Calculated properties

crystal & case & method & isotropic ¹¹B hyperfine coupling a [MHz] & axial ¹¹B hyperfine coupling b (A∥ = a + 2b) [MHz] & quadrupole coupling eQVzz/h of ¹¹B [MHz] & net spin on the atom (in its Voronoi cell) [electrons] \\
\hline
hexagonal BN & point defect Va_{B}, at the measured lattice, charge -1, spin 1, about D3h symmetry, nucleus: B with 3 N at 1.40 to 1.47 Å, 1.4 Å from the atom with the most spin, mean of 6 alike & PBEsol on HSE06 geometries & 1.35 & 2.69 & 3.24 & 0.009 \\